Relaxed structures from a DFT study of Cd on Zr's site in HfZrO4 (P-1)

They can include metastable forms and reference structures, such as a clean host or a free molecule. Learned potentials proposed many of the starting structures, and made any amorphous part.

A periodic cell (CdHf12O48Zr11, charge -2), relaxed in r2SCAN with forces of up to 0.14 eV/Å left:
72
Lattice="-6.0065 5.1987 -5.2178 -6.0416 -5.2094 -5.2139 -3.3502 0.0228 10.493" pbc="T T T"
O -8.363 -0.904 -7.033
Cd -10.247 0.152 -6.71
Hf -7.347 -2.406 -6.303
Hf -7.374 2.808 -6.281
O -9.069 1.857 -5.979
O -10.986 -1.362 -5.208
O -6.26 -3.962 -5.13
O -6.261 1.256 -5.092
O -11.484 1.354 -4.968
O -8.1 -1.775 -4.38
O -8.076 3.471 -4.361
Hf -9.849 -2.809 -4.107
Hf -9.805 2.373 -4.13
Zr -12.04 -0.213 -3.672
Zr -6.913 -0.248 -3.674
O -8.644 0.853 -3.399
O -10.451 -1.358 -2.661
O -5.293 -1.354 -2.703
O -5.41 3.741 -2.749
O -5.96 -3.784 -2.572
O -5.832 1.31 -2.462
O -10.94 1.34 -2.426
O -7.623 -0.889 -1.756
O -2.481 -0.833 -1.781
O -12.769 -0.862 -1.737
O -7.629 4.348 -1.735
Zr -14.511 0.226 -1.475
Zr -9.357 0.217 -1.471
Zr -4.243 0.22 -1.496
Hf -6.431 -2.432 -1.071
Hf -6.451 2.827 -1.055
O -8.212 -3.441 -0.79
O -8.168 1.742 -0.771
O -3.057 1.76 -0.802
O -10.045 -1.273 -0.066
O -4.894 -1.264 -0.09
O -5.373 1.259 0.139
O -10.482 1.294 0.153
O -7.231 -1.724 0.833
O -7.244 3.483 0.849
O -12.362 -1.764 0.859
Hf -8.936 -2.806 1.121
Hf -8.933 2.398 1.131
Zr -6.031 -0.228 1.542
Zr -0.867 -0.208 1.548
Zr -11.181 -0.217 1.577
O -12.853 0.903 1.681
O -7.797 -4.339 1.817
O -2.66 0.843 1.795
O -7.756 0.886 1.824
O -9.474 -1.354 2.524
O -4.454 -1.36 2.525
O -9.564 3.869 2.528
O -10.093 -3.829 2.759
O -10.051 1.386 2.778
O -4.949 1.374 2.753
O -6.734 -0.843 3.477
Zr -8.497 0.222 3.742
Zr -3.348 0.234 3.721
Hf -5.581 -2.382 4.17
Hf -5.571 2.825 4.176
O -7.331 -3.405 4.398
O -7.296 1.752 4.441
O -4.009 -1.263 5.135
O -9.111 3.934 5.149
O -9.136 -1.267 5.173
O -4.483 1.291 5.363
O -6.329 -1.716 6.065
Hf -8.058 -2.822 6.365
Hf -8.057 2.391 6.36
Zr -5.141 -0.205 6.776
O -6.875 0.888 7.06

A periodic cell (CdHf12O48Zr11), relaxed in r2SCAN with forces of up to 0.41 eV/Å left:
72
Lattice="-6.0065 5.1987 -5.2178 -6.0416 -5.2094 -5.2139 -3.3502 0.0228 10.493" pbc="T T T"
O -8.382 -0.876 -7.022
O -9.139 1.89 -7.007
Cd -10.33 0.011 -6.639
Hf -7.382 -2.412 -6.279
O -11.024 -1.423 -5.174
O -6.278 -3.947 -5.115
O -6.283 1.273 -5.121
O -11.341 1.339 -4.991
O -8.188 3.309 -4.571
O -8.117 -1.78 -4.367
Hf -9.859 -2.825 -4.092
Hf -4.78 -2.777 -4.079
Hf -9.921 2.425 -3.972
Zr -12.045 -0.24 -3.654
Zr -6.955 -0.22 -3.681
O -8.704 0.855 -3.455
O -5.442 3.756 -2.772
O -5.333 -1.325 -2.685
O -5.914 -3.841 -2.59
O -10.47 -1.357 -2.645
O -5.848 1.306 -2.474
O -10.962 1.347 -2.371
O -7.703 4.241 -1.853
O -12.818 -0.939 -1.792
O -7.653 -0.915 -1.782
O -2.435 -0.752 -1.765
Zr -9.367 0.194 -1.461
Zr -4.237 0.227 -1.484
Zr -14.496 0.244 -1.442
Hf -6.418 -2.432 -1.087
Hf -6.475 2.801 -1.069
O -8.138 -3.53 -0.756
O -8.164 1.7 -0.76
O -3.078 1.779 -0.784
O -10.027 -1.291 -0.054
O -4.853 -1.313 -0.085
O -5.382 1.225 0.137
O -10.467 1.27 0.199
O -7.215 -1.708 0.781
O -12.422 -1.606 0.849
O -7.307 3.569 0.777
Hf -8.896 -2.813 1.123
Hf -8.909 2.392 1.123
Zr -0.94 -0.26 1.491
Zr -6.043 -0.228 1.54
Zr -11.071 -0.256 1.622
O -2.683 0.795 1.778
O -7.703 -4.239 1.927
O -7.691 0.927 1.865
O -12.553 1.308 2.1
O -9.483 -1.335 2.515
O -9.561 3.873 2.525
O -4.479 -1.357 2.571
O -10.044 -3.809 2.779
O -9.956 1.368 2.776
O -4.932 1.359 2.786
O -6.796 -0.962 3.436
Zr -3.344 0.225 3.743
Zr -8.451 0.22 3.775
Hf -10.644 2.865 4.08
Hf -5.567 2.835 4.197
Hf -5.604 -2.388 4.262
O -7.249 1.71 4.509
O -7.215 -3.61 4.699
O -9.146 3.942 5.132
O -9.143 -1.283 5.192
O -4.041 -1.271 5.151
O -4.451 1.314 5.39
O -6.41 -1.595 6.055
Hf -8.065 2.397 6.364
Zr -5.154 -0.16 6.784
O -6.85 0.971 7.111

A periodic cell (CdHf12O48Zr11, charge +2), relaxed in r2SCAN with forces of up to 0.99 eV/Å left:
72
Lattice="-6.0065 5.1987 -5.2178 -6.0416 -5.2094 -5.2139 -3.3502 0.0228 10.493" pbc="T T T"
O -8.42 -0.812 -7.038
O -9.143 2.006 -7.046
Cd -10.355 0.026 -6.636
Hf -7.414 -2.402 -6.316
O -6.328 -3.938 -5.153
O -11.025 -1.436 -5.178
O -6.268 1.288 -5.108
O -11.305 1.335 -5.008
O -8.179 3.329 -4.583
O -8.143 -1.765 -4.412
Hf -9.87 -2.83 -4.093
Hf -4.894 -2.759 -4.141
Hf -9.916 2.44 -3.967
Zr -12.036 -0.248 -3.655
Zr -6.978 -0.209 -3.684
O -8.695 0.878 -3.451
O -5.439 3.75 -2.757
O -5.364 -1.334 -2.696
O -5.879 -3.856 -2.613
O -10.464 -1.363 -2.647
O -5.838 1.297 -2.473
O -10.959 1.341 -2.377
O -7.719 4.223 -1.861
O -12.809 -0.942 -1.787
O -7.669 -0.937 -1.794
O -2.5 -0.907 -1.814
Zr -9.364 0.186 -1.463
Zr -4.29 0.202 -1.488
Zr -14.477 0.253 -1.449
Hf -6.424 -2.437 -1.084
Hf -6.48 2.797 -1.067
O -3.071 1.723 -0.818
O -8.12 -3.55 -0.745
O -8.165 1.686 -0.746
O -4.86 -1.317 -0.084
O -10.017 -1.293 -0.047
O -5.385 1.218 0.136
O -10.476 1.268 0.208
O -7.214 -1.705 0.787
O -7.312 3.576 0.776
O -12.403 -1.601 0.876
Hf -8.89 -2.824 1.118
Hf -8.896 2.394 1.126
Zr -0.938 -0.261 1.508
Zr -6.038 -0.218 1.547
Zr -11.02 -0.254 1.603
O -2.667 0.815 1.79
O -7.685 -4.226 1.94
O -7.695 0.92 1.885
O -12.499 1.56 2.129
O -9.508 -1.355 2.528
O -9.541 3.879 2.548
O -4.488 -1.357 2.58
O -10.068 -3.839 2.763
O -9.959 1.364 2.792
O -4.936 1.353 2.783
O -6.802 -0.981 3.479
Zr -3.348 0.219 3.742
Zr -8.438 0.226 3.786
Hf -10.523 2.856 4.139
Hf -5.59 -2.426 4.248
Hf -5.557 2.829 4.192
O -7.247 1.719 4.523
O -7.214 -3.627 4.734
O -9.174 -1.273 5.178
O -4.064 -1.286 5.17
O -9.109 3.958 5.155
O -4.443 1.306 5.38
O -6.44 -1.627 6.075
Hf -8.037 2.4 6.391
Zr -5.11 -0.158 6.779
O -6.835 0.924 7.101

A periodic cell (CdHf12O48Zr11, charge -1, atomic moments summing to 0.9 μB), relaxed in r2SCAN:
72
Lattice="-6.0065 5.1987 -5.2178 -6.0416 -5.2094 -5.2139 -3.3502 0.0228 10.493" pbc="T T T"
O -8.342 -0.864 -7.035
Cd -10.22 0.138 -6.729
Hf -7.344 -2.433 -6.274
Hf -7.372 2.812 -6.278
O -9.074 1.857 -5.996
O -10.971 -1.337 -5.23
O -6.268 -3.946 -5.122
O -6.257 1.263 -5.097
O -11.47 1.354 -4.977
O -8.102 -1.762 -4.387
O -8.077 3.471 -4.365
Hf -9.845 -2.804 -4.101
Hf -9.807 2.377 -4.131
Zr -12.032 -0.2 -3.673
Zr -6.915 -0.233 -3.673
O -8.643 0.86 -3.401
O -10.451 -1.352 -2.666
O -5.303 -1.353 -2.698
O -5.394 3.745 -2.744
O -5.905 -3.805 -2.545
O -5.83 1.31 -2.461
O -10.933 1.351 -2.425
O -7.625 -0.89 -1.762
O -2.474 -0.822 -1.774
O -12.761 -0.854 -1.73
O -7.629 4.343 -1.746
Zr -14.507 0.213 -1.468
Zr -9.349 0.223 -1.475
Zr -4.239 0.221 -1.492
Hf -6.433 -2.421 -1.055
Hf -6.448 2.827 -1.061
O -8.197 -3.45 -0.779
O -8.164 1.746 -0.768
O -3.062 1.78 -0.81
O -10.033 -1.268 -0.066
O -4.9 -1.254 -0.083
O -5.366 1.274 0.143
O -10.478 1.296 0.155
O -7.237 -1.714 0.843
O -7.226 3.492 0.85
O -12.342 -1.763 0.873
Hf -8.932 -2.812 1.12
Hf -8.922 2.408 1.131
Zr -11.152 -0.21 1.538
Zr -6.028 -0.218 1.546
Zr -0.869 -0.22 1.549
O -12.887 0.863 1.656
O -7.784 -4.323 1.84
O -7.758 0.889 1.834
O -2.642 0.86 1.8
O -4.451 -1.351 2.525
O -9.516 -1.345 2.534
O -9.552 3.876 2.534
O -10.085 -3.827 2.771
O -10.059 1.385 2.771
O -4.941 1.373 2.757
O -6.746 -0.855 3.48
Zr -3.341 0.234 3.724
Zr -8.49 0.238 3.75
Hf -5.567 -2.371 4.175
Hf -5.565 2.826 4.178
O -7.313 -3.423 4.438
O -7.29 1.759 4.442
O -4.006 -1.262 5.139
O -9.132 -1.268 5.175
O -9.106 3.943 5.157
O -4.474 1.292 5.367
O -6.322 -1.729 6.085
Hf -8.07 -2.79 6.371
Hf -8.046 2.392 6.36
Zr -5.139 -0.202 6.781
O -6.874 0.883 7.062

A periodic cell (CdHf12O48Zr11, charge +1, atomic moments summing to 0.9 μB), relaxed in r2SCAN with forces of up to 0.96 eV/Å left:
72
Lattice="-6.0065 5.1987 -5.2178 -6.0416 -5.2094 -5.2139 -3.3502 0.0228 10.493" pbc="T T T"
O -8.403 -0.824 -7.033
O -9.146 1.955 -7.027
Cd -10.357 0.005 -6.648
Hf -7.412 -2.404 -6.305
O -11.026 -1.432 -5.176
O -6.315 -3.941 -5.143
O -6.271 1.283 -5.111
O -11.308 1.333 -5.008
O -8.177 3.316 -4.575
O -8.129 -1.774 -4.392
Hf -9.864 -2.829 -4.093
Hf -4.863 -2.753 -4.132
Hf -9.915 2.436 -3.967
Zr -12.038 -0.247 -3.654
Zr -6.974 -0.214 -3.68
O -8.701 0.867 -3.451
O -5.443 3.748 -2.765
O -5.351 -1.331 -2.691
O -5.887 -3.849 -2.611
O -10.464 -1.36 -2.647
O -5.841 1.299 -2.47
O -10.962 1.346 -2.372
O -7.711 4.233 -1.857
O -12.809 -0.936 -1.79
O -7.661 -0.924 -1.788
O -2.465 -0.849 -1.791
Zr -9.366 0.19 -1.462
Zr -4.263 0.214 -1.485
Zr -14.483 0.254 -1.451
Hf -6.423 -2.432 -1.085
Hf -6.482 2.796 -1.067
O -8.125 -3.544 -0.751
O -8.17 1.695 -0.753
O -3.081 1.754 -0.806
O -10.018 -1.295 -0.052
O -4.854 -1.317 -0.085
O -5.385 1.218 0.138
O -10.477 1.267 0.21
O -7.212 -1.712 0.781
O -7.309 3.572 0.777
O -12.407 -1.601 0.868
Hf -8.892 -2.825 1.117
Hf -8.901 2.394 1.124
Zr -0.945 -0.262 1.501
Zr -6.045 -0.226 1.543
Zr -11.03 -0.265 1.608
O -2.677 0.803 1.786
O -7.689 -4.23 1.935
O -7.7 0.918 1.872
O -12.515 1.467 2.144
O -9.496 -1.349 2.522
O -9.541 3.879 2.538
O -4.484 -1.355 2.576
O -10.061 -3.826 2.766
O -9.959 1.37 2.79
O -4.937 1.358 2.784
O -6.799 -0.971 3.457
Zr -3.349 0.222 3.743
Zr -8.437 0.226 3.78
Hf -10.55 2.871 4.125
Hf -5.562 2.834 4.193
Hf -5.601 -2.405 4.256
O -7.249 1.721 4.514
O -7.215 -3.625 4.726
O -9.117 3.956 5.148
O -9.167 -1.275 5.179
O -4.057 -1.282 5.163
O -4.448 1.306 5.383
O -6.431 -1.624 6.067
Hf -8.041 2.392 6.383
Zr -5.139 -0.167 6.782
O -6.843 0.94 7.107

A periodic cell (CdHf12O48Zr11, charge +1, atomic moments summing to 0.9 μB), relaxed in r2SCAN with forces of up to 0.22 eV/Å left:
72
Lattice="-6.0065 5.1987 -5.2178 -6.0416 -5.2094 -5.2139 -3.3502 0.0228 10.493" pbc="T T T"
O -8.319 -0.761 -6.934
Cd -10.239 0.106 -6.666
Hf -7.357 -2.416 -6.248
O -8.854 2.161 -5.641
O -10.978 -1.367 -5.227
O -6.262 -3.895 -5.096
O -6.25 1.306 -5.095
O -11.437 1.29 -5.022
O -8.278 3.153 -4.616
O -8.108 -1.782 -4.345
Hf -9.846 -2.822 -4.095
Hf -4.728 -2.764 -4.081
Hf -10.062 2.322 -3.938
Zr -12.082 -0.264 -3.653
Zr -6.964 -0.197 -3.662
O -8.74 0.835 -3.375
O -10.488 -1.372 -2.656
O -5.329 -1.352 -2.656
O -5.404 3.756 -2.733
O -5.943 -3.832 -2.538
O -5.826 1.289 -2.456
O -11.037 1.325 -2.369
O -7.704 4.231 -1.881
O -7.656 -0.887 -1.753
O -2.418 -0.829 -1.77
O -12.805 -0.894 -1.743
Zr -4.216 0.193 -1.466
Zr -14.469 0.292 -1.452
Zr -9.385 0.194 -1.449
Hf -6.461 2.791 -1.089
Hf -6.479 -2.386 -1.042
O -8.194 -3.493 -0.776
O -8.18 1.715 -0.77
O -3.069 1.797 -0.817
O -10.048 -1.278 -0.044
O -4.923 -1.291 -0.041
O -5.367 1.258 0.143
O -10.499 1.293 0.186
O -7.241 -1.724 0.845
O -7.252 3.514 0.778
O -12.385 -1.679 0.902
Hf -8.948 -2.799 1.132
Hf -8.911 2.394 1.097
Zr -11.155 -0.19 1.585
Zr -6.055 -0.193 1.56
Zr -0.822 -0.115 1.601
O -2.67 0.763 1.738
O -7.758 -4.28 1.871
O -7.742 0.91 1.852
O -12.792 1.073 1.979
O -9.551 -1.317 2.55
O -9.478 3.909 2.51
O -4.503 -1.366 2.585
O -10.07 -3.804 2.79
O -10.013 1.413 2.763
O -4.924 1.354 2.775
O -6.774 -0.866 3.5
Zr -3.356 0.217 3.733
Zr -8.475 0.229 3.783
Hf -10.46 2.915 4.079
Hf -5.6 -2.357 4.244
Hf -5.571 2.824 4.199
O -7.296 1.773 4.483
O -7.285 -3.455 4.554
O -4.018 -1.252 5.16
O -9.147 -1.236 5.211
O -9.151 4.012 5.199
O -4.484 1.311 5.386
O -6.34 -1.685 6.116
Hf -8.034 2.379 6.4
Zr -5.121 -0.163 6.797
O -6.861 0.897 7.098

A periodic cell (CdHf24O96Zr23, charge -2), relaxed in r2SCAN:
144
Lattice="4.2063 -10.4216 -5.2528 -4.2767 -10.3946 5.2606 -6.9153 -0.0147 -10.4522" pbc="T T T"
Zr -3.574 -10.644 -14.161
O -2.63 -9.008 -13.065
O -4.298 -6.115 -12.261
O -4.342 -11.298 -12.244
Cd -0.913 -10.271 -11.979
Hf -3.102 -7.655 -11.562
Hf -3.154 -12.809 -11.545
O -4.885 -13.89 -11.259
O -4.874 -8.675 -11.269
O -6.745 -16.901 -10.56
O -6.73 -11.7 -10.559
O -6.707 -6.499 -10.561
O -6.679 -1.297 -10.58
O -1.652 -11.793 -10.485
O -2.141 -9.069 -10.252
O -3.929 -17.355 -9.658
O -3.913 -6.939 -9.655
O -3.959 -12.139 -9.647
Hf -5.652 -18.465 -9.356
Hf -5.633 -13.236 -9.358
Hf -0.469 -8.051 -9.412
Hf -5.604 -8.036 -9.366
Hf -5.601 -2.845 -9.36
Zr -2.704 -10.638 -8.951
Zr -2.694 -5.451 -8.95
Zr -7.851 -15.86 -8.909
Zr -2.732 -15.857 -8.943
Zr -7.843 -10.642 -8.918
Zr -7.823 -5.441 -8.916
O -4.461 -14.742 -8.657
O -4.461 -9.551 -8.651
O 0.693 -9.563 -8.678
O -4.426 -4.351 -8.656
O -1.105 -6.577 -7.97
O -6.324 -1.471 -7.986
O -6.245 -16.96 -7.94
O -6.269 -11.777 -7.94
O -1.112 -11.773 -7.939
O -6.246 -6.588 -7.945
O -6.769 -14.264 -7.705
O -1.627 -14.256 -7.735
O -6.763 -9.069 -7.71
O -1.6 -9.077 -7.703
O -6.738 -3.908 -7.696
O -3.42 -16.449 -7.004
O -8.568 -11.284 -6.993
O -3.432 -11.29 -7.017
O 1.712 -11.296 -7.042
O -8.546 -6.079 -7.002
O -3.411 -6.098 -7.023
Zr -0.024 -10.2 -6.753
Zr -5.177 -15.396 -6.733
Zr -5.166 -10.193 -6.732
Zr -5.144 -4.994 -6.731
Hf -2.307 -18.015 -6.299
Hf -7.4 -12.803 -6.287
Hf -2.257 -12.798 -6.316
Hf -7.384 -7.604 -6.295
Hf -2.237 -7.607 -6.322
O 1.167 -8.672 -6.054
O -9.133 -8.628 -6.068
O -3.998 -18.956 -5.993
O -9.121 -13.885 -6.021
O -3.981 -13.866 -6.031
O -3.953 -8.682 -6.029
O -3.949 -3.477 -6.027
O -0.67 -6.503 -5.351
O -5.848 -16.873 -5.32
O -0.694 -16.895 -5.34
O -5.834 -11.691 -5.326
O -0.682 -11.694 -5.339
O -5.799 -6.498 -5.331
O -6.304 -14.332 -5.093
O -1.166 -14.336 -5.118
O -6.273 -9.127 -5.11
O -1.146 -9.139 -5.106
O -6.277 -3.961 -5.095
O -1.114 -3.959 -5.109
O -3.005 -17.341 -4.372
O -8.154 -12.181 -4.395
O -2.996 -12.155 -4.416
O 2.118 -12.157 -4.441
O -2.989 -6.957 -4.415
O 2.141 -6.964 -4.434
O -2.969 -1.769 -4.406
Hf -4.728 -13.223 -4.126
Hf 0.41 -13.225 -4.149
Hf -4.721 -8.027 -4.129
Hf 0.422 -8.034 -4.144
Hf -4.716 -2.805 -4.135
Zr -1.823 -15.835 -3.703
Zr -6.984 -10.634 -3.673
Zr -1.813 -10.637 -3.701
Zr -1.804 -5.436 -3.706
O -8.662 -9.524 -3.571
O 1.555 -9.568 -3.455
O -3.555 -14.733 -3.416
O 1.564 -14.749 -3.443
O -3.536 -9.533 -3.425
O -3.531 -4.346 -3.426
O -0.245 -16.976 -2.725
O -5.27 -11.777 -2.728
O -0.235 -11.775 -2.726
O -5.342 -6.551 -2.724
O -0.216 -6.572 -2.732
O -0.765 -19.462 -2.512
O -5.867 -14.264 -2.476
O -0.731 -14.258 -2.49
O -0.728 -9.053 -2.49
O -5.841 -9.038 -2.487
O -0.697 -3.856 -2.492
O -2.543 -16.475 -1.769
O -7.512 -11.309 -1.796
O -2.526 -11.274 -1.773
O -2.519 -6.08 -1.78
Zr -4.285 -15.399 -1.503
Zr 0.848 -15.393 -1.512
Zr -4.285 -10.194 -1.513
Zr 0.864 -10.188 -1.518
Zr -4.257 -4.983 -1.51
Zr 0.892 -5 -1.524
Hf -1.384 -18.005 -1.081
Hf -6.49 -12.8 -1.066
Hf -1.372 -12.8 -1.077
Hf -1.358 -7.598 -1.077
Hf -1.334 -2.388 -1.078
O -3.093 -13.868 -0.792
O -3.079 -8.667 -0.799
O -3.056 -3.465 -0.799
O -4.919 -11.694 -0.084
O -0.308 -19.547 0.082
O -0.291 -14.336 0.126
O -5.394 -9.132 0.133
O -0.273 -9.13 0.124
O -0.249 -3.931 0.121
O -2.119 -12.158 0.833
O -2.105 -6.953 0.827
Hf -3.842 -13.228 1.115
Hf -3.833 -8.016 1.101
Zr -6.069 -10.632 1.538
O -2.673 -14.744 1.814
O -2.672 -9.545 1.794
O -4.478 -11.761 2.522
Zr -3.386 -10.17 3.731

A periodic cell (CdHf24O96Zr23), relaxed in r2SCAN with forces of up to 0.18 eV/Å left:
144
Lattice="4.2063 -10.4216 -5.2528 -4.2767 -10.3946 5.2606 -6.9153 -0.0147 -10.4522" pbc="T T T"
Zr -3.609 -10.649 -14.176
O -2.551 -9.02 -13.085
O -4.354 -11.314 -12.268
O -4.316 -6.126 -12.266
Cd -0.979 -10.407 -11.91
Hf -3.198 -12.835 -11.552
Hf -3.1 -7.647 -11.578
O -4.898 -13.934 -11.255
O -4.83 -8.705 -11.254
O -6.749 -16.925 -10.569
O -6.743 -11.705 -10.565
O -6.705 -6.499 -10.561
O -6.702 -1.289 -10.586
O -1.699 -11.841 -10.455
O -2.007 -9.075 -10.282
O -3.994 -17.252 -9.703
O -4.004 -12.121 -9.667
O -3.889 -6.944 -9.664
Hf -5.663 -13.234 -9.36
Hf -5.601 -8.032 -9.364
Hf -5.624 -2.832 -9.364
Hf -5.708 -18.38 -9.344
Hf -0.586 -7.989 -9.267
Zr -2.756 -15.826 -8.956
Zr -2.732 -5.42 -8.951
Zr -7.889 -15.835 -8.914
Zr -2.729 -10.665 -8.94
Zr -7.856 -10.641 -8.925
Zr -7.83 -5.459 -8.922
O 0.634 -9.556 -8.764
O -4.468 -14.707 -8.641
O -4.439 -9.528 -8.64
O -4.427 -4.312 -8.647
O -6.336 -1.464 -7.99
O -6.28 -16.915 -7.943
O -6.282 -11.761 -7.939
O -1.125 -11.764 -7.94
O -6.247 -6.583 -7.945
O -1.144 -6.567 -7.94
O -6.788 -14.243 -7.709
O -1.619 -14.247 -7.745
O -6.76 -9.068 -7.703
O -1.627 -9.06 -7.684
O -6.758 -3.917 -7.7
O -4.072 -18.922 -7.071
O 1.69 -11.284 -7.067
O -8.612 -6.183 -7.051
O -3.385 -16.382 -7.002
O -8.605 -11.323 -7.037
O -3.443 -11.304 -7.028
O -3.429 -6.089 -7.023
Zr -0.041 -10.213 -6.76
Zr -5.178 -15.379 -6.737
Zr -5.175 -10.196 -6.741
Zr -5.167 -5.001 -6.726
Hf -2.225 -17.987 -6.446
Hf -7.416 -12.787 -6.293
Hf -2.259 -12.806 -6.318
Hf -7.392 -7.615 -6.269
Hf -2.263 -7.596 -6.287
O 1.153 -8.687 -6.068
O -9.11 -13.887 -5.988
O -3.993 -13.855 -6.035
O -3.959 -8.69 -6.025
O -3.967 -3.472 -6.027
O -9.027 -8.815 -5.824
O -0.726 -16.906 -5.374
O -5.821 -16.9 -5.323
O -5.827 -11.715 -5.323
O -0.687 -11.701 -5.348
O -5.821 -6.524 -5.331
O -0.676 -6.488 -5.347
O -1.183 -14.362 -5.125
O -6.32 -14.334 -5.094
O -6.266 -9.156 -5.096
O -1.147 -9.142 -5.106
O -6.288 -3.972 -5.106
O -1.126 -3.943 -5.106
O -3.117 -17.493 -4.59
O 2.093 -12.152 -4.458
O 2.113 -6.933 -4.474
O -2.989 -12.18 -4.411
O -8.213 -12.039 -4.404
O -2.992 -6.953 -4.41
O -2.989 -1.764 -4.414
Hf -4.714 -13.246 -4.142
Hf 0.391 -13.247 -4.15
Hf -4.697 -8.048 -4.143
Hf 0.41 -8.03 -4.15
Hf -4.722 -2.817 -4.128
Zr -1.882 -15.897 -3.763
Zr -6.864 -10.686 -3.652
Zr -1.798 -10.648 -3.707
Zr -1.796 -5.428 -3.7
O -3.592 -14.805 -3.462
O 1.567 -14.745 -3.435
O -3.508 -9.55 -3.436
O 1.566 -9.539 -3.446
O -3.532 -4.352 -3.431
O -8.353 -9.128 -3.179
O -0.291 -16.989 -2.759
O -5.284 -11.778 -2.745
O -0.226 -11.8 -2.728
O -5.351 -6.565 -2.736
O -0.216 -6.571 -2.728
O -0.776 -19.473 -2.523
O -5.864 -14.261 -2.472
O -0.772 -14.301 -2.518
O -5.753 -9.058 -2.508
O -0.723 -9.062 -2.488
O -0.708 -3.852 -2.491
O -2.613 -16.553 -1.868
O -7.525 -11.286 -1.797
O -2.522 -11.298 -1.79
O -2.529 -6.089 -1.789
Zr -4.291 -15.386 -1.492
Zr 0.824 -15.41 -1.541
Zr -4.242 -10.207 -1.505
Zr 0.863 -10.188 -1.514
Zr -4.247 -4.968 -1.519
Zr 0.882 -4.988 -1.514
Hf -1.413 -18.021 -1.099
Hf -1.37 -12.815 -1.092
Hf -1.353 -7.595 -1.082
Hf -1.35 -2.377 -1.091
Hf -6.512 -12.811 -1.05
O -3.092 -13.891 -0.801
O -3.067 -8.69 -0.786
O -3.067 -3.462 -0.804
O -4.936 -11.689 -0.092
O -0.316 -19.527 0.08
O -0.309 -14.346 0.111
O -5.429 -9.121 0.094
O -0.256 -9.123 0.125
O -0.256 -3.925 0.119
O -2.144 -12.134 0.802
O -2.133 -6.933 0.79
Hf -3.854 -13.208 1.115
Hf -3.84 -8.022 1.087
Zr -6.09 -10.616 1.52
O -2.684 -14.719 1.83
O -2.645 -9.479 1.856
O -4.494 -11.75 2.514
Zr -3.395 -10.181 3.737
